Crystal & System & Method & Remark & Bader charge of the attacked Si [e] & Bader charge of the leaving O [e] & Bader charge of the molecule's Br [e] & Bader charge of the transferred H [e] \\
\hline
amorphous SiO2 (OH/Si = 1/6, modeled as Si36O75H6) & reaction Si-OH + HBr → Si-Br + H2O of one molecule with one Si-OH bond, at one 1.61 Å bond picked as typical, with the attacked Si bonded to 4 O, and the leaving O to 1 H and 1 Si at an angle of 120° to the bond, with the molecule beside it, before it reacts & r2SCAN+rVV10 & the glass is a bond-switching model & 3.26 & -1.44 & -0.25 & 0.27 \\